Calculated properties

With DFT (r2SCAN), we obtain for a Ga atom (bonded to 4 O; to 5 O without the defect; 2.34 Å from the defect) at an O vacancy holding one H (charge -1; as H on metal; the missing O was bonded to 2 In and 2 Ga; nearest metals Ga at 1.8 Å, Ga at 2.3 Å, In at 2.5 Å, Zn at 3.4 Å and In at 3.5 Å) in a-InGaZnO₄ (cooling rate 270 K/ps) (remark: such values missed their lab check; a learned potential made the glass; the structure isn't a minimum in HSE06; it may ionize in a larger cell; metals trap two of the electrons, and in HSE06 such forms are almost never as stable as charge +1; includes a lasting rearrangement of the glass) a ⁷¹Ga NMR quadrupolar coupling parameter C_Q of -22.5 MHz and a quadrupole asymmetry parameter η of 0.62.